Calculated properties

yttrium-doped Al0.75Sc0.25N, hexagonal BN-like polymorph with planarity enforced, 16.7% cation-site doping (epitaxial constraint: wurtzite-phase (0001), biaxial strain 0%, single quasirandom configuration, Al28Sc12Y8N48) was studied in HSE06 on r²SCAN+rVV10 geometries (remark: not checked against measurements), where its valence band maximum relative to that of the wurtzite film, aligned at the anions equals 1.14 eV and its conduction-band minimum (CBM) position vs. that of the WZ film, with energies lined up at the anions equals -0.66 eV.
yttrium-doped Al0.67Sc0.33N, hexagonal BN-like polymorph with planarity enforced, 8.33% cation-site doping (epitaxial constraint: wurtzite-phase (0001), biaxial strain +2%, single quasirandom configuration, Al28Sc16Y4N48) was studied in HSE06 on r²SCAN+rVV10 geometries (remark: not checked against measurements), where its valence band maximum relative to that of the wurtzite film, aligned at the anions equals 0.98 eV and its conduction-band minimum (CBM) position vs. that of the WZ film, with energies lined up at the anions equals -0.72 eV.
Within HSE06 on r²SCAN+rVV10 geometries, lanthanum-doped GaN, hexagonal BN-like polymorph with planarity enforced, 8.33% cation-site doping (epitaxial constraint: wurtzite-phase (0001), biaxial strain -2%, single quasirandom configuration, Ga44La4N48) (remark: not checked against measurements) is found to have a valence band maximum relative to that of the wurtzite film, aligned at the anions of 0.14 eV and a conduction-band minimum (CBM) position vs. that of the WZ film, with energies lined up at the anions of -0.47 eV.
boron-doped GaN, hexagonal BN-like polymorph with planarity enforced, 16.7% cation-site doping (epitaxial constraint: wurtzite-phase (0001), biaxial strain 0%, single quasirandom configuration, Ga40B8N48) was studied in HSE06 on r²SCAN+rVV10 geometries (remark: not checked against measurements), where its valence band maximum relative to that of the wurtzite film, aligned at the anions equals 0.00 eV and its conduction-band minimum (CBM) position vs. that of the WZ film, with energies lined up at the anions equals -0.31 eV.
layered hexagonal (held flat) GaN with Sc on 25% of the cation sites (clamped to the wurtzite phase's (0001) plane at +3% biaxial strain, one quasi-random Ga36Sc12N48 cell) was studied in HSE06 on r²SCAN+rVV10 geometries (remark: not checked against measurements), where its valence band maximum relative to that of the wurtzite film, aligned at the anions equals 0.56 eV and its conduction-band minimum (CBM) position vs. that of the WZ film, with energies lined up at the anions equals 0.30 eV.
scandium-doped GaN, hexagonal BN-like polymorph with planarity enforced, 8.33% cation-site doping (epitaxial constraint: wurtzite-phase (0001), biaxial strain +1%, single quasirandom configuration, Ga44Sc4N48) was studied in HSE06 on r²SCAN+rVV10 geometries (remark: not checked against measurements), where its valence band maximum relative to that of the wurtzite film, aligned at the anions equals 0.47 eV and its conduction-band minimum (CBM) position vs. that of the WZ film, with energies lined up at the anions equals 0.29 eV.
lanthanum-doped GaN, hexagonal BN-like polymorph with planarity enforced, 33.3% cation-site doping (epitaxial constraint: wurtzite-phase (0001), biaxial strain 0%, single quasirandom configuration, Ga32La16N48) was studied in HSE06 on r²SCAN+rVV10 geometries (remark: not checked against measurements), where its valence band maximum relative to that of the wurtzite film, aligned at the anions equals 0.25 eV and its conduction-band minimum (CBM) position vs. that of the WZ film, with energies lined up at the anions equals -0.20 eV.
indium-doped GaN, hexagonal BN-like polymorph with planarity enforced, 33.3% cation-site doping (epitaxial constraint: wurtzite-phase (0001), biaxial strain -3%, single quasirandom configuration, Ga32In16N48) was studied in HSE06 on r²SCAN+rVV10 geometries (remark: not checked against measurements), where its valence band maximum relative to that of the wurtzite film, aligned at the anions equals -0.27 eV and its conduction-band minimum (CBM) position vs. that of the WZ film, with energies lined up at the anions equals -0.46 eV.